{"formula": "bismuth telluride Bi2Te3", "case": "two-dimensional structure, two monolayers stacked with a 180° twist, tellurium above deeper-lying tellurium", "xc": "HSE06", "remark": "doubtful", "valence band maximum below the vacuum level [eV]": 5.21}